Calculated properties

Within HSE, TiVSn2O8 in Immm, no. 71 (remark: doubtful: the cell and its end members may not have kept one structure) is found to have an energy of mixing from VSnO4 and TiSnO4 in the Cmmm structure of 5.884 meV/atom.